formula; system; functional; remark; result
elementary step BHOC(CH3)(CHC(CH3)(O))* → BOC(CH3)(CHC(CH3)(O))* + H* over the Ru(0001) slab; -; optB88-vdW//rev-vdW-DF2; the same calculation in rev-vdW-DF2 missed its lab check; forward barrier E_a,fwd, referenced to the adsorbed reactant 0.29 eV
elementary step SiI3CH3* + * → SiI2CH3* + I* on NbSi2(10-12) with Si termination; -; optB88-vdW//rev-vdW-DF2; "the same calculation in rev-vdW-DF2 missed its lab check; an adsorbed state has a lower form, perhaps behind a barrier"; forward barrier E_a,fwd, referenced to the adsorbed reactant 0.25 eV
surface reaction MoOCl4(a) → MoOCl3(a) + Cl(a) on the Si termination of hexagonal MoSi2(10-11); -; r²SCAN+rVV10//rev-vdW-DF2; "the same calculation in rev-vdW-DF2 missed its lab check; it probably has a faster way to split"; "forward barrier E_a,fwd, referenced to the adsorbed reactant 0.17 eV; E_a,app (from the gas-phase reactant) -3.66 eV"
reaction CCHC* → CHC* + C* on Si-terminated HfSi(210) (axes b < c < a); -; optB88-vdW//rev-vdW-DF2; the same calculation in rev-vdW-DF2 missed its lab check; forward barrier E_a,fwd, referenced to the adsorbed reactant 1.97 eV
the reaction AlH2Cl* → AlHCl* + H* on Al-terminated RuAl(100); -; RPBE//rev-vdW-DF2; -; "forward barrier E_a,fwd, referenced to the adsorbed reactant 0.97 eV; E_a,app (from the gas-phase reactant) -0.97 eV"
reaction Ti(CH3CH(CH3)O)(NH3)* → Ti(CH3CH(CH3)O)(NH2)* + H* on N/Ti-terminated TiN(100); -; rev-vdW-DF2; "this method missed its lab check; the barrier may be too low, as DFT didn't follow the whole path"; forward barrier E_a,fwd, referenced to the adsorbed reactant 0.37 eV
*CH3CH2OH → *CH3CHOH + *H on CO*-precovered Rh(111), 9.9 CO* nm⁻²; surface cell area 1.01 nm²; r²SCAN+rVV10//rev-vdW-DF2; "the same calculation in rev-vdW-DF2 missed its lab check on clean surfaces' barriers; the barrier may be too high, as the path starts above the reactants' lowest state; the barrier may be too low, as DFT didn't follow the whole path; the slab's lower magnetic state isn't used"; forward barrier E_a,fwd, referenced to the adsorbed reactant 0.72 eV
surface reaction N(CH3)2* → CH3NCH2* + H* on the Si-terminated IrSi(011) surface (axes b < a < c); -; r²SCAN+rVV10//rev-vdW-DF2; the same calculation in rev-vdW-DF2 missed its lab check; forward barrier E_a,fwd, referenced to the adsorbed reactant 0.65 eV
the reaction CHNH* → CNH* + H* on Si-terminated tetragonal WSi2(112); -; rev-vdW-DF2; "this method missed its lab check; the surface itself rearranges; the barrier may be too low, as DFT didn't follow the whole path"; forward barrier E_a,fwd, referenced to the adsorbed reactant 1.09 eV
bond-breaking step that turns adsorbed Al(CH3)2Cl2 into adsorbed Al(CH3)2Cl plus chlorine adatom on Al/Ir-terminated IrAl(110); -; RPBE//rev-vdW-DF2; -; forward barrier E_a,fwd, referenced to the adsorbed reactant 0.21 eV
the reaction Mo(CO)6* → Mo(CO)5* + CO* on Mo(110) precovered with 4.6 O per nm²; 1.75 nm² cell; RPBE//rev-vdW-DF2; -; "forward barrier E_a,fwd, referenced to the adsorbed reactant 0.40 eV; E_a,app (from the gas-phase reactant) -1.26 eV; ΔΔE_TS (covered − clean, each vs. gas phase) 0.88 eV"
reaction Cu(dmap)2* → Cu(CH3N(CH3)CH2CH(CH2)O)(dmap)* + H* on Al-terminated θ-CuAl2(001) precovered with 1.1 dmap per nm²; 1.83 nm² cell, dmap: 1-dimethylamino-2-propoxide; r²SCAN+rVV10//rev-vdW-DF2; "the same calculation in rev-vdW-DF2 missed its lab check on clean surfaces' barriers; the surface itself rearranges"; "forward barrier E_a,fwd, referenced to the adsorbed reactant 1.86 eV; E_a,app (from the gas-phase reactant) -2.42 eV"
breakdown of Al(CH3)2BrCl already adsorbed on Al/Sc-terminated Al3Sc(111) into Al(CH3)BrCl* and CH3*; -; optB88-vdW//rev-vdW-DF2; "the same calculation in rev-vdW-DF2 missed its lab check; only an estimate, as no saddle converged"; forward barrier E_a,fwd, referenced to the adsorbed reactant 0.61 eV
reaction CH3CH(CH3)NC(CH3)(O)NCH(CH3)CH3* → iPr-amd* + O* on Cu(111); iPr-amd: N,N'-diisopropylacetamidinate; rev-vdW-DF2; this method missed its lab check; forward barrier E_a,fwd, referenced to the adsorbed reactant 0.03 eV
dissociation step Mo(NH2)F5(ad) → MoF5(ad) + NH2(ad) on β-Mo2N(001) with mixed Mo/N termination; -; r²SCAN+rVV10//rev-vdW-DF2; "the same calculation in rev-vdW-DF2 missed its lab check; may include the slab's own magnetism"; forward barrier E_a,fwd, referenced to the adsorbed reactant 0.45 eV
reaction Al(hfac)* → Al* + hfac* on Ir(111); hfac: hexafluoroacetylacetonate; RPBE//rev-vdW-DF2; -; forward barrier E_a,fwd, referenced to the adsorbed reactant 1.80 eV
reaction AlH(N(CH3)3)* → AlH* + N(CH3)3* on Al-terminated γ-TiAl(110); -; r²SCAN+rVV10//rev-vdW-DF2; "the same calculation in rev-vdW-DF2 missed its lab check; the slab's lower magnetic state isn't used"; forward barrier E_a,fwd, referenced to the adsorbed reactant 0.49 eV
reaction SiHN(CH3)2* → SiN(CH3)2* + H* on Si-terminated ZrSi2(021) (axes c < a < b); -; optB88-vdW//rev-vdW-DF2; the same calculation in rev-vdW-DF2 missed its lab check; forward barrier E_a,fwd, referenced to the adsorbed reactant 0.30 eV
elementary step CH3OH* + * → CH3O* + H* on NiSi2(111) with Si termination; -; r²SCAN+rVV10//rev-vdW-DF2; the same calculation in rev-vdW-DF2 missed its lab check; "forward barrier E_a,fwd, referenced to the adsorbed reactant 0.47 eV; E_a,app (from the gas-phase reactant) -0.12 eV"
the reaction TaH2(Cp)* → TaH(Cp)* + H* on N-terminated ε-TaN(10-11); -; RPBE//rev-vdW-DF2; the barrier may be too low, as DFT didn't follow the whole path; forward barrier E_a,fwd, referenced to the adsorbed reactant 0.71 eV
bond-breaking step that turns adsorbed COOH into adsorbed CO2 plus hydrogen adatom on Al/Ni-terminated NiAl(110); -; rev-vdW-DF2; this method missed its lab check; forward barrier E_a,fwd, referenced to the adsorbed reactant 0.94 eV
the reaction Al(CH3)Br2* → AlBr2* + CH3* on Al-terminated Al3Ti(110); -; rev-vdW-DF2; this method missed its lab check; "forward barrier E_a,fwd, referenced to the adsorbed reactant 0.33 eV; E_a,app (from the gas-phase reactant) -1.54 eV"
elementary step SiH3Cl* + * → SiH2Cl* + H* on Mo5Si3(110) with Si termination; -; r²SCAN+rVV10//rev-vdW-DF2; "the same calculation in rev-vdW-DF2 missed its lab check; the barrier may be too low, as DFT didn't follow the whole path; it probably has a faster way to split"; "forward barrier E_a,fwd, referenced to the adsorbed reactant 0.01 eV; E_a,app (from the gas-phase reactant) -1.42 eV"
reaction Al(N(CH3)2)2* → Al(N(CH3)2)* + N(CH3)2* on Al-terminated Al3Ta(110); -; r²SCAN+rVV10//rev-vdW-DF2; the same calculation in rev-vdW-DF2 missed its lab check; forward barrier E_a,fwd, referenced to the adsorbed reactant 1.17 eV
the reaction Ni(tmeda)* → Ni(CH3N(CH3)CH2CHN(CH3)CH3)* + H* on Ni(111); tmeda: tetramethylethylenediamine; optB88-vdW//rev-vdW-DF2; "the same calculation in rev-vdW-DF2 missed its lab check; the barrier may be too low, as DFT didn't follow the whole path"; forward barrier E_a,fwd, referenced to the adsorbed reactant 1.56 eV
the reaction Si(CH3)2(N(CH3)2)* → N(CH3)2* + Si(CH3)2* on W(110); -; rev-vdW-DF2; this method missed its lab check; forward barrier E_a,fwd, referenced to the adsorbed reactant 0.68 eV
the reaction (CH3)3CNH2* → (CH3)3CNH* + H* on Si-terminated Mo3Si(110); -; r²SCAN+rVV10//rev-vdW-DF2; the same calculation in rev-vdW-DF2 missed its lab check; "forward barrier E_a,fwd, referenced to the adsorbed reactant 1.35 eV; E_a,app (from the gas-phase reactant) 0.03 eV"
elementary step HCHO* + * → CH2* + O* on TaSi2(10-12) with Si termination; -; rev-vdW-DF2; "this method missed its lab check; the surface itself rearranges"; "forward barrier E_a,fwd, referenced to the adsorbed reactant 0.78 eV; E_a,app (from the gas-phase reactant) -1.19 eV"
decomposition of *CCCC to *CCC and *C over PtSi(011) with Si termination (axis convention b < a < c); -; rev-vdW-DF2; "this method missed its lab check; the surface itself rearranges"; forward barrier E_a,fwd, referenced to the adsorbed reactant 2.91 eV
elementary step SiH2N(C(CH3)(NCH(CH3)2))(CH(CH3)2)* → SiH2* + iPr-AMD* over Co(0001); iPr-amd: N,N'-diisopropylacetamidinate; r²SCAN+rVV10//rev-vdW-DF2; "the same calculation in rev-vdW-DF2 missed its lab check; its magnetic state may differ from rev-vdW-DF2's; the barrier may be far too high, as the path may not begin at the reactant's lowest pose; further bonds break past the saddle"; forward barrier E_a,fwd, referenced to the adsorbed reactant 1.07 eV
hydrogen transfer from adsorbed CHNH2 to the Si-terminated TiSi(210) surface (b < c < a setting) to form adsorbed CHNH; -; rev-vdW-DF2; this method missed its lab check; forward barrier E_a,fwd, referenced to the adsorbed reactant 1.25 eV
the reaction Co(CO)(NO)* → Co(CO)* + NO* on Co/Si-terminated CoSi(100); -; optB88-vdW//rev-vdW-DF2; "the same calculation in rev-vdW-DF2 missed its lab check; an earlier saddle may be higher"; forward barrier E_a,fwd, referenced to the adsorbed reactant 0.75 eV